## Ca$_{2}$Ag$_{4}$Zn$_{3}$Ga (No. 115)
r²SCAN results
remark: doubtful
density of states within about 0.2 eV of the Fermi level: 0.401 states/eV per atom

## Y$_{2}$ScInN$_{4}$ (No. 65)
RPA@r2SCAN results
energy of formation: -1.4 eV per atom

## Ag2CdGeSSe3 (Amm2, #38)
PET-OMAD-S (machine-learned potential) results
transverse speed of sound in a polycrystal: 1.659 km/s
elastic Debye temperature: 191.1 K

## Ag$_{3}$CuS$_{2}$ (No. 88)
LAK results
remark: doubtful: it includes the strain energy of another functional's geometry
energy of formation: -0.2 eV per atom

## BeCd$_{6}$S$_{7}$ (No. 146)
PBEsol results
elastic Debye temperature: 251.7 K

## MoPt (Pmma), +3% biaxial strain in the (001) plane, other dimensions held
r²SCAN results
density of states within about 0.2 eV of the Fermi level: 0.756 states/eV per atom
mean Fermi velocity: 3.592 10⁵ m/s
energy relative to the unstrained cell: 56.02 meV/atom
mean in-plane stress, positive in tension: 18.04 GPa

## Al$_{3}$B$_{4}$Sb$_{5}$As$_{2}$ (No. 44)
r²SCAN results
density: 4.960 g/cm³
mean distance to the nearest neighbour: 2.373 Å
lattice constant a: 3.860 Å
lattice constant b: 3.874 Å
lattice constant c: 39.53 Å
mean distance from the Sb site to its first shell of neighbours: 2.434 Å

## Zn$_{2}$Ga$_{3}$AlIn$_{2}$ (No. 71)
SevenNet-l3i5 (machine-learned potential) results
lowest optical phonon at the zone centre (negative if imaginary): -37.33 cm⁻¹

## Sc$_{2}$TiIn (No. 123)
HSE06 results
volume: 22 Å³ per atom

## Lu$_{3}$PdNi$_{2}$ (No. 123)
MS0 results
density of states within about 0.2 eV of the Fermi level: 0.591 states/eV per atom

## Ga$_{2}$Al$_{3}$O$_{8}$ (No. 12)
MACE-MPA-0 (machine-learned potential) results
shear modulus (Hill average): 70.13 GPa
Young's modulus (Hill average): 183.2 GPa
Poisson's ratio (Hill average): 0.306
longitudinal speed of sound in a polycrystal: 7.549 km/s
transverse speed of sound in a polycrystal: 3.992 km/s
elastic Debye temperature: 614.4 K

## Ni$_{3}$AgSn$_{2}$Sb (No. 8), +1.5% biaxial strain in the (100) plane
PBEsol results
density of states within about 0.2 eV of the Fermi level: 0.463 states/eV per atom
energy relative to the unstrained cell: 3.579 meV/atom
mean in-plane stress, positive in tension: 2.213 GPa

## Rb2HgSnSe4 (I-42m), on the lattice of K2HgSnSe4
r²SCAN results
elastic constant C13: 16.08 GPa
elastic constant C33: 74.56 GPa
elastic constant C44: 13.49 GPa
Poisson's ratio (Hill average): 0.279
longitudinal speed of sound in a polycrystal: 2.982 km/s
transverse speed of sound in a polycrystal: 1.650 km/s

## Pt6GeSi2 (Cmcm)
PET-OMAD-S (machine-learned potential) results
transverse speed of sound in a polycrystal: 1.938 km/s
elastic Debye temperature: 260.1 K

## SrNiPdSi (No. 187)
r²SCAN results
density: 5.884 g/cm³
mean distance to the nearest neighbour: 2.597 Å
lattice constant a: 4.143 Å
lattice constant c: 10.66 Å
shortest distance from Pd to another atom: 2.456 Å

## Sn$_{2}$SeTe, 2D slab, -2.4% biaxial strain in its plane
PBEsol results
energy relative to the unstrained cell: 12.71 meV/atom
mean in-plane stress, positive in tension: -3.750 N/m